Calculated properties

Within hybrid DFT (HSE06), RbNbP2O8 in C2/m is found to have a density of 3.120 g/cm³, a mean distance to the nearest neighbour of 1.681 Å, a lattice constant a of 8.768 Å, a lattice constant b of 5.220 Å, a lattice constant c of 8.572 Å and a β of the conventional cell of 92.28 °.